When Ga2NbV2 in P4/mbm (-2.4% axial strain in the [110] direction) is calculated with HSE12+SOC, the calculated band gap is 0.0 eV.
We ran SCAN on Pb6Si3C in I-4m2 and found that its calculated band gap is 0.0 eV.
When Al9NiRu2Ti4 in P4mm (+1% axial strain in the [001] direction) is calculated with DFT-HSE06, the calculated band gap is 0.0 eV.
When CdHg3Zn3S7 in R3m is calculated with DFT-HSE06, the calculated band gap is 1.3 eV.
We ran DFT-r2SCAN on InPt7 in Fm-3m (same cell size and shape as Hg7In) and found that its calculated band gap is 0.0 eV.
When HfTiAu8Zn6 in Cmmm (+2.4% uniaxial strain along [100]) is calculated with DFT-PBEsol, the calculated band gap is 0.0 eV.
When CdHgMg2Se4 in P31m is calculated with PBE0, the calculated band gap is 2.3 eV.
When Au2UGe2 in I4/mmm is calculated with DFT-PBEsol (remark: not the ground state), the calculated band gap is 0.0 eV.
When YCsS2 in R-3m is calculated with r2SCAN0, the calculated band gap is 4.1 eV.
We ran HSE12s on Pt3Cu4 in R3m (+1% biaxial strain in the (0001) plane) and found that its calculated band gap is 0.0 eV.
When Al2InN3 in Amm2 is calculated with TASK, the calculated band gap is 2.6 eV.
We ran TASK on Fe5PdB2 in Immm (spin-unpolarized) and found that its calculated band gap is 0.0 eV.
We ran OFR2 on IrTi in P4/mmm (-2.4% strain along [001], no Poisson relaxation) and found that its calculated band gap is 0.0 eV. Experiment gives unstrained IrTi (phase not stated) a band gap of 0 eV (a metal, no gap).
We ran MS2 on GaIn2P2As in Immm (pressurized to 10 GPa) and found that its calculated band gap is 0.0 eV.
We ran optB88-vdW on K2BeF4 in I-42m and found that its calculated band gap is 6.5 eV.
When VGaCu2S4 in I-4 is calculated with DFT-HSE06, the calculated band gap is 2.0 eV.
When CdEu in Pnma is calculated with DFT-r2SCAN, the calculated band gap is 0.0 eV.
When L12 Co3Ta is calculated with MS0, the calculated band gap is 0.0 eV.
We ran DFT-PBEsol on V2Ti2CN3 in Cmmm (+3.6% axial strain in the [001] direction) and found that its calculated band gap is 0.0 eV.
When In5Ga3Se7S in P3m1 (+0.8% biaxial strain in the (0001) plane) is calculated with HSE06+D3, the calculated band gap is 1.2 eV.
We ran HISS on IrCoTa in P6_3/mmc and found that its calculated band gap is 0.0 eV.
We ran mBEEF on rorisite (CaFCl) in P4/nmm (+2.4% biaxial strain in the (001) plane, other dimensions held) and found that its calculated band gap is 6.7 eV.
When Mn2GeCl6 in C2/m is calculated with DFT-HSE06, the calculated band gap is 4.2 eV.
When ilmenite-type zinc metagermanate is calculated with DFT-HSE06, the calculated band gap is 4.4 eV.